Compound & Space group & Case & Method & Remark & Result \\
\hline
BaAl2O(BO3)2 & R32, rhombohedral & holes in the valence band & HSE06 + spin-orbit coupling & The holes are so heavy that they may hop rather than move in bands, which the calculation assumes & highest power factor over relaxation time (300 K) 16 ×10¹⁰ W/(m K² s); highest power factor over relaxation time (600 K) 16 ×10¹⁰ W/(m K² s); highest power factor over relaxation time (900 K) 16 ×10¹⁰ W/(m K² s) \\
strontium orthostannate (Sr2SnO4) & Cmce, orthorhombic & Cl substitutional on O, 8f (0, 0.16, 0.05), growth conditions giving the lowest defect formation energy & r²SCAN with HSE06 band edges & - & formation energy with Fermi level in mid gap 0.79 eV \\
Nb2Ru3Si2 & R3m, rhombohedral & - & r²SCAN + spin-orbit coupling & The undoped crystal's own electrons and holes change the coefficient by 10 μV/K or more up to 10¹⁸ per cm³ at 300 K, up to 10²⁰ at 600 K and up to 10²⁰ at 900 K, and the second set's often at heavier doping and lower temperature too. Those values, of which some even have their sign reversed, hang on the gap, and on giving electrons and holes the same relaxation time. HSE06 gives these bands a gap of 0.65 eV & undoped conductivity over relaxation time (a, 600 K) 1.0 ×10¹⁸ per Ω m s \\
MnRhIrPt & Pmmm, orthorhombic & Ir-193 Mossbauer data & DFT (r2SCAN) & - & quadrupole splitting (Ir) -0.94 mm/s; field gradient Vzz (Ir) -5.47 ×10²¹ V/m²; field gradient's asymmetry (Ir) 0.85 \\
LaIrPdSi2 & I-4m2 & - & DFT (r2SCAN) & - & quadrupole coupling size (Ir) 294 MHz; highest NQR line (Ir) 147 MHz \\
cadmium tetraphosphide (CdP4) & P2_1/c, monoclinic & H at an interstitial site & hybrid DFT (HSE06) & - & transition level above valence band (+1/-1) 0.55 eV; transition level below conduction band (+1/-1) 0.48 eV \\
Cu2AuGa2 & C2/m, monoclinic & - & DFT (r2SCAN) & - & field gradient Vzz (Au) 7.83 ×10²¹ V/m²; field gradient's asymmetry (Au) 0.92; quadrupole coupling size (Au) 104 MHz; highest NQR line (Au) 58.6 MHz \\
LaNi4B & P6/mmm, hexagonal & - & DFT (r2SCAN) & - & lowest plasmon 19.88 eV \\
corundum-type In2O3 & R-3c & interstitial In, in the growth that favours it most & r²SCAN with HSE06 band edges & further charges may be stable & formation energy with Fermi level in mid gap -1.21 eV \\
SrCoAs2 & Cmcm, orthorhombic & - & r²SCAN + spin-orbit coupling & - & orbital moments (spins along [0.09 0.07 1], Co) 0.074 μB; orbital moments (spins along [1 −0.01 −0.08], Co) 0.056 μB \\
Co2Ni5Cu2 & C2/m, monoclinic & - & r²SCAN + spin-orbit coupling & - & magnetic anisotropy constant 0.63 MJ/m³; magnetic anisotropy energy 0.054 meV per magnetic atom; magnetic anisotropy field 1.9 T; magnetic hardness parameter 1.07; bound on the energy product 136 kJ/m³ \\
La2ScPt2 & P4/mbm, tetragonal & - & DFT (r2SCAN) & - & field gradient Vzz (Pt) 16.2 ×10²¹ V/m²; field gradient's asymmetry (Pt) 0.93 \\